Fe3Ge [Fm-3m], Cd substituting for Fe (next to 8 Fe), 1 in 24; SevenNet-0 (machine-learned potential); energy of substitution: 1.90 eV